Calculated properties

nabimusaite (KCa12Si4O26S2F) / DFT (r2SCAN) / electron occupation of the 2p subshell per oxygen atom 5.2 / normalized first moment of the occupied O 2p projected density of states about the VBM -2.54 eV / electron occupation of the 2p subshell per fluorine atom 5.8 / normalized first moment of the occupied F 2p projected density of states about the VBM -4.76 eV
CuAu6Sn (C2/m) / DFT (r2SCAN) / electron occupation of the 3d subshell per copper atom 9.8 / centre of gravity of the occupied Cu 3d states with respect to the Fermi energy -2.75 eV / electron occupation of the 5d subshell per gold atom 9.7 / centre of gravity of the occupied Au 5d states with respect to the Fermi energy -4.51 eV / electron occupation of the 5s subshell per tin atom 1.7 / centre of gravity of the occupied Sn 5s states with respect to the Fermi energy -7.34 eV
Ni4MgGd (F-43m) / DFT (r2SCAN) / electron occupation of the 5d subshell per gadolinium atom 2.9 / centre of gravity of the occupied Gd 5d states with respect to the Fermi energy -2.63 eV / electron occupation of the 4f subshell per gadolinium atom 7.1 / centre of gravity of the occupied Gd 4f states with respect to the Fermi energy -4.55 eV / electron occupation of the 3d subshell per nickel atom 8.9 / centre of gravity of the occupied Ni 3d states with respect to the Fermi energy -1.80 eV
KMg6P7O24 (P21/m) / DFT (r2SCAN) / electron occupation of the 3p subshell per potassium atom 6.0 / normalized first moment of the occupied K 3p projected density of states about the VBM -11.14 eV / electron occupation of the 3p subshell per phosphorus atom 1.1 / normalized first moment of the occupied P 3p projected density of states about the VBM -5.38 eV / electron occupation of the 2p subshell per oxygen atom 5.2 / normalized first moment of the occupied O 2p projected density of states about the VBM -2.87 eV
Ca3In2Ge3 (Cmcm) / DFT (r2SCAN) / electron occupation of the 5s subshell per indium atom 1.2 / centre of gravity of the occupied In 5s states with respect to the Fermi energy -6.23 eV / electron occupation of the 5p subshell per indium atom 2.2 / centre of gravity of the occupied In 5p states with respect to the Fermi energy -3.82 eV / electron occupation of the 4s subshell per germanium atom 1.6 / centre of gravity of the occupied Ge 4s states with respect to the Fermi energy -8.22 eV
Cu4SrSb2 (P42/mnm) / DFT (r2SCAN) / electron occupation of the 3d subshell per copper atom 9.8 / centre of gravity of the occupied Cu 3d states with respect to the Fermi energy -3.11 eV / electron occupation of the 5s subshell per antimony atom 1.7 / centre of gravity of the occupied Sb 5s states with respect to the Fermi energy -9.83 eV / electron occupation of the 5p subshell per antimony atom 4.3 / centre of gravity of the occupied Sb 5p states with respect to the Fermi energy -3.15 eV
Tb2AlGe3 (Pnma) / DFT (r2SCAN) / electron occupation of the 4p subshell per germanium atom 2.9 / centre of gravity of the occupied Ge 4p states with respect to the Fermi energy -3.15 eV
Pb2K6O5 (P-1) / DFT (r2SCAN) / electron occupation of the 2p subshell per oxygen atom 5.1 / normalized first moment of the occupied O 2p projected density of states about the VBM -1.20 eV
CH4BaN6O4 (P-1) / r²SCAN+rVV10 / electron occupation of the 5p subshell per barium atom 6.0 / normalized first moment of the occupied Ba 5p projected density of states about the VBM -10.48 eV / electron occupation of the 2p subshell per carbon atom 2.0 / normalized first moment of the occupied C 2p projected density of states about the VBM -5.80 eV / electron occupation of the 2p subshell per oxygen atom 4.8 / normalized first moment of the occupied O 2p projected density of states about the VBM -3.67 eV
Ni2La2GeP (P-6m2) / DFT (r2SCAN) / electron occupation of the 5d subshell per lanthanum atom 2.1 / centre of gravity of the occupied La 5d states with respect to the Fermi energy -2.54 eV / electron occupation of the 4f subshell per lanthanum atom 0.2 / centre of gravity of the occupied La 4f states with respect to the Fermi energy -1.60 eV / electron occupation of the 3d subshell per nickel atom 8.9 / centre of gravity of the occupied Ni 3d states with respect to the Fermi energy -1.69 eV
VMnLiF6 (P321) / r²SCAN+U / electron occupation of the 3d subshell per manganese atom 5.1 / normalized first moment of the occupied Mn 3d projected density of states about the VBM -2.04 eV / electron occupation of the 3d subshell per vanadium atom 2.9 / normalized first moment of the occupied V 3d projected density of states about the VBM -2.24 eV / electron occupation of the 2p subshell per fluorine atom 5.7 / normalized first moment of the occupied F 2p projected density of states about the VBM -4.78 eV
Cd2Pt3O8 (R-3m) / DFT (r2SCAN) / electron occupation of the 4d subshell per cadmium atom 9.9 / normalized first moment of the occupied Cd 4d projected density of states about the VBM -6.85 eV / electron occupation of the 5d subshell per platinum atom 7.6 / normalized first moment of the occupied Pt 5d projected density of states about the VBM -3.57 eV / electron occupation of the 2p subshell per oxygen atom 5.0 / normalized first moment of the occupied O 2p projected density of states about the VBM -3.74 eV
InAuBa4 (C2/c) / DFT (r2SCAN) / electron occupation of the 5p subshell per indium atom 3.4 / centre of gravity of the occupied In 5p states with respect to the Fermi energy -0.75 eV
Y3Ca3Si4 (Amm2) / DFT (r2SCAN) / electron occupation of the 4d subshell per yttrium atom 2.2 / centre of gravity of the occupied Y 4d states with respect to the Fermi energy -1.61 eV / electron occupation of the 3p subshell per silicon atom 3.5 / centre of gravity of the occupied Si 3p states with respect to the Fermi energy -2.14 eV
Pd4YSr2Ge3 (P-4m2) / DFT (r2SCAN) / electron occupation of the 4p subshell per germanium atom 3.2 / centre of gravity of the occupied Ge 4p states with respect to the Fermi energy -2.81 eV
PtAuS2O8 (C2/m) / DFT (r2SCAN) / electron occupation of the 2p subshell per oxygen atom 4.8 / normalized first moment of the occupied O 2p projected density of states about the VBM -4.69 eV
ZnAgPS4 (I-4) / DFT (r2SCAN) / electron occupation of the 4d subshell per silver atom 9.8 / normalized first moment of the occupied Ag 4d projected density of states about the VBM -2.80 eV / electron occupation of the 3d subshell per zinc atom 10 / normalized first moment of the occupied Zn 3d projected density of states about the VBM -6.60 eV / electron occupation of the 3p subshell per phosphorus atom 2.8 / electron occupation of the 3p subshell per sulfur atom 4.7
Sn4CuCo (P4/mmm) / DFT (r2SCAN) / electron occupation of the 3d subshell per cobalt atom 8.0 / centre of gravity of the occupied Co 3d states with respect to the Fermi energy -1.72 eV / electron occupation of the 3d subshell per copper atom 9.7 / centre of gravity of the occupied Cu 3d states with respect to the Fermi energy -3.83 eV / electron occupation of the 5s subshell per tin atom 1.5 / centre of gravity of the occupied Sn 5s states with respect to the Fermi energy -7.57 eV
W2AgErO8 (C2/m) / DFT (r2SCAN) / electron occupation of the 2p subshell per oxygen atom 4.8 / normalized first moment of the occupied O 2p projected density of states about the VBM -2.97 eV
Zr8O3N2 (C2/m) / DFT (r2SCAN) / electron occupation of the 4d subshell per zirconium atom 2.7 / centre of gravity of the occupied Zr 4d states with respect to the Fermi energy -2.35 eV / electron occupation of the 2p subshell per oxygen atom 4.9 / centre of gravity of the occupied O 2p states with respect to the Fermi energy -6.82 eV / electron occupation of the 2p subshell per nitrogen atom 4.0 / centre of gravity of the occupied N 2p states with respect to the Fermi energy -4.97 eV
Ag3P2O8 (P-1) / DFT (r2SCAN) / electron occupation of the 4d subshell per silver atom 9.4 / centre of gravity of the occupied Ag 4d states with respect to the Fermi energy -3.08 eV / electron occupation of the 3p subshell per phosphorus atom 1.0 / centre of gravity of the occupied P 3p states with respect to the Fermi energy -5.94 eV / electron occupation of the 2p subshell per oxygen atom 5.0 / centre of gravity of the occupied O 2p states with respect to the Fermi energy -3.96 eV
La3ScAl8 (R3m) / DFT (r2SCAN) / electron occupation of the 3p subshell per aluminum atom 2.1 / centre of gravity of the occupied Al 3p states with respect to the Fermi energy -2.95 eV
AuAg2 (Cmcm) / DFT (r2SCAN) / electron occupation of the 4d subshell per silver atom 9.9 / centre of gravity of the occupied Ag 4d states with respect to the Fermi energy -4.66 eV / electron occupation of the 5d subshell per gold atom 9.8 / centre of gravity of the occupied Au 5d states with respect to the Fermi energy -4.29 eV
Rh2CaP2 (P-3m1) / DFT (r2SCAN) / electron occupation of the 4d subshell per rhodium atom 8.4 / centre of gravity of the occupied Rh 4d states with respect to the Fermi energy -3.37 eV / electron occupation of the 3p subshell per phosphorus atom 3.7 / centre of gravity of the occupied P 3p states with respect to the Fermi energy -4.42 eV
PdNi3Ca2Sb4 (P-4m2) / DFT (r2SCAN) / electron occupation of the 5p subshell per antimony atom 3.9 / centre of gravity of the occupied Sb 5p states with respect to the Fermi energy -3.62 eV
C40 tungsten disilicide / DFT (r2SCAN) / electron occupation of the 5d subshell per tungsten atom 5.5 / normalized first moment of the occupied W 5d projected density of states about the VBM -3.93 eV / electron occupation of the 3p subshell per silicon atom 2.7 / normalized first moment of the occupied Si 3p projected density of states about the VBM -5.93 eV
C22H28Ag2N4O10S2 (P-1) / r²SCAN+rVV10 / electron occupation of the 4d subshell per silver atom 9.8 / normalized first moment of the occupied Ag 4d projected density of states about the VBM -1.93 eV / electron occupation of the 2p subshell per carbon atom 2.8 / normalized first moment of the occupied C 2p projected density of states about the VBM -5.21 eV / electron occupation of the 2p subshell per oxygen atom 4.9 / normalized first moment of the occupied O 2p projected density of states about the VBM -3.60 eV
Al4Ga3AuCa2 (P-4m2) / DFT (r2SCAN) / electron occupation of the 3p subshell per aluminum atom 2.3 / centre of gravity of the occupied Al 3p states with respect to the Fermi energy -3.65 eV
C6H8N4O6S2 (C2/c) / r²SCAN+rVV10 / electron occupation of the 2p subshell per carbon atom 2.8 / normalized first moment of the occupied C 2p projected density of states about the VBM -5.23 eV / electron occupation of the 1s subshell per hydrogen atom 0.6 / normalized first moment of the occupied H 1s projected density of states about the VBM -7.75 eV / electron occupation of the 2p subshell per oxygen atom 4.9 / normalized first moment of the occupied O 2p projected density of states about the VBM -3.09 eV
Rb3K2AgBr6 (C2/m) / r²SCAN+rVV10 / electron occupation of the 4p subshell per rubidium atom 6.0 / normalized first moment of the occupied Rb 4p projected density of states about the VBM -9.64 eV / electron occupation of the 3p subshell per potassium atom 6.0 / normalized first moment of the occupied K 3p projected density of states about the VBM -12.15 eV / electron occupation of the 4d subshell per silver atom 10 / normalized first moment of the occupied Ag 4d projected density of states about the VBM -1.46 eV
Al5Fe2Hf (I4/mmm) / DFT (r2SCAN) / electron occupation of the 5d subshell per hafnium atom 3.6 / centre of gravity of the occupied Hf 5d states with respect to the Fermi energy -2.68 eV / electron occupation of the 3d subshell per iron atom 6.8 / centre of gravity of the occupied Fe 3d states with respect to the Fermi energy -2.92 eV / electron occupation of the 3p subshell per aluminum atom 2.3 / centre of gravity of the occupied Al 3p states with respect to the Fermi energy -4.13 eV
GaSc4CSb (Cmcm) / DFT (r2SCAN) / electron occupation of the 3d subshell per scandium atom 1.8 / centre of gravity of the occupied Sc 3d states with respect to the Fermi energy -2.34 eV / electron occupation of the 4s subshell per gallium atom 1.3 / centre of gravity of the occupied Ga 4s states with respect to the Fermi energy -6.20 eV / electron occupation of the 4p subshell per gallium atom 2.9 / centre of gravity of the occupied Ga 4p states with respect to the Fermi energy -1.44 eV